Compound & System & Method & Remark & Surface stress along the cell's 5.18 Å edge (positive if tensile) [N/m] & Surface stress perpendicular to the cell's 5.18 Å edge (positive if tensile) [N/m] & Magnitude of the shear surface stress along the cell's 5.18 Å edge [N/m] \\
\hline
substrate-free HfO₂ film 8 cation layers thick, cut parallel to the (-101) plane of the monoclinic P21/c crystal & each surface carrying 3 added HCl per 35 Å² & r2SCAN+rVV10 & not checked against measurements & 0.85 & -0.22 & 0.01 \\